Simulation summary

Crystal	Space group	System	Functional	Result
V3C2	R-3c	-	MACE-MPA-0 (machine-learned potential)	lowest optical phonon at the zone centre (negative if imaginary) 172.9 cm⁻¹
Ir2TiCa	P4/mmm	-	DFT (PBEsol)	density of states within about 0.2 eV of the Fermi level 0.392 states/eV per atom; shear modulus (Hill average) 69.74 GPa; Young's modulus (Hill average) 181.0 GPa; elastic constant C11 266.2 GPa; elastic constant C12 88.03 GPa; elastic constant C13 100.7 GPa
B3N2P	I-4m2	at 6 GPa	HSE06 hybrid DFT	computed smallest direct gap 2.678 eV
In3AlN3P	P3m1	-	DFT (PBEsol)	formation energy -0.16 eV/atom